Crystal & System & Functional & Remark & Result \\
\hline
gas-phase dissociation GaMe2Br → GaMe2 + Br & - & ωB97M-V//ωB97X-D3(BJ) & not checked against measurements & bond strength (BDE, 0 K) 4.05 eV \\
hydroxylated α-Al2O3(0001), with 15.3 bridging OH per nm² & band of the rock of CH3 bonded to Si (mixed with the bend of OH bonded to two Al; the highest in wavenumber of 3 such; 4 modes per cell) at the reacting site after the step O-H* + SiMe3(NMe2) → O-SiMe3* + HNMe2, 1.4 nm² cell & r2SCAN+rVV10 & the product may have lower forms & weight of the assigned motion in the band 57 % \\
amorphous SiO$_{2}$ surface bearing 4.1 OH groups per nm² & reaction O-H* + Ru(tmm)(CO)3 → O-Ru(CO)3(tmm·H)* (Ru(tmm)(CO)3 = tricarbonyl(trimethylenemethane)ruthenium) at a full inhibitor layer of pivalic acid (bound by tBuCOOH + OH* → C5H9O2* + H2O; 2.8 per nm²), less one molecule per cell,, 1.45 nm² surface unit cell, gas-phase pressure of 10 Pa & transition-state theory on rev-vdW-DF2//r2SCAN+rVV10 & not checked against measurements; an unconfirmed saddle; one patch of a glass that a learned potential made; the slab has a lower form; with estimated vibrations & Arrhenius parameter E$_{a}$ for the rate constant from the adsorbed state at 250 °C 1.53 eV; decadic logarithm of the rate coefficient in s⁻¹ for reaction out of the adsorbed state at 250 °C -1.9; log10 of the rate constant of the reverse reaction in s⁻¹ at 250 °C 1.9; base-10 logarithm of the per-site forward rate in s⁻¹ at 250 °C, assuming no reverse reaction -10.2 \\
WSi$_{2}$N$_{4}$/WSi$_{2}$N$_{4}$ bilayer at 0° twist in AbBcBbA BcCaCcB registry & site order bottom to top, uppercase = anion, symmetric double-gate doping, T$_{el}$ = 300 K, fixed ions & DFT-LDA & not checked against measurements & fraction of the 2DEG in layer 1 from the bottom at sheet density n$_{s}$ = 0.3×10¹³ cm⁻² 0.04; fraction of the 2DEG in layer 2 from the bottom at sheet density n$_{s}$ = 0.3×10¹³ cm⁻² 0.96; fraction of the 2DEG in layer 1 from the bottom at sheet density n$_{s}$ = 1×10¹³ cm⁻² 0.22; fraction of the 2DEG in layer 2 from the bottom at sheet density n$_{s}$ = 1×10¹³ cm⁻² 0.78; fraction of the 2DEG in layer 1 from the bottom at sheet density n$_{s}$ = 3×10¹³ cm⁻² 0.37; fraction of the 2DEG in layer 2 from the bottom at sheet density n$_{s}$ = 3×10¹³ cm⁻² 0.63 \\
tetragonal (P42/nmc) HfO2 with Gd on 6.25% of the cation sites and compensating vacancies on 1.56% of the O sites & clamped to the polar phase's (111) plane at +1% biaxial strain, in its own lowest orientation, one quasi-random Hf30Gd2O63 cell & r2SCAN+rVV10 & the tetragonal cell is distorted, and is tetragonal only on average & Born effective charge Z* of Gd (average) 4.01 e; Born effective charge Z* of Hf (average) 5.20 e; Born effective charge Z* of O (average) -2.60 e \\
gaseous BMeI2 & name: diiodo(methyl)borane & binary-encounter-Bethe (BEB) theory on Hartree-Fock orbitals with an ωB97M-V threshold & not checked against measurements & rate coefficient for ionization by electron impact (Maxwell–Boltzmann distribution, k_BT_e = 2 eV) 6.7e-16 m³/s; rate coefficient for ionization by electron impact (Maxwell–Boltzmann distribution, k_BT_e = 3 eV) 4.9e-15 m³/s; rate coefficient for ionization by electron impact (Maxwell–Boltzmann distribution, k_BT_e = 5 eV) 2.8e-14 m³/s; rate coefficient for ionization by electron impact (Maxwell–Boltzmann distribution, k_BT_e = 10 eV) 1.3e-13 m³/s \\
gaseous FeH & name: iron monohydride & r2SCAN-D4//ωB97X-D3(BJ) & not checked against measurements & IP_vert 7.68 eV; AIE 7.69 eV; vertical first electron affinity 0.87 eV; adiabatic electron affinity 0.92 eV; VDE of the anion 0.99 eV \\
WF$_{6}$ on H-terminated Si$_{0.5}$Ge$_{0.5}$(100)-(2×1), with one H per dimer atom & not dissociated, surface concentration 0.82E14 cm-2 & rev-vdW-DF2//r2SCAN+rVV10 & not checked against measurements; the gap nearly closes, so it's sensitive to the cell and method; one random arrangement of the alloy & binding energy to the surface (negative if bound) -0.30 eV \\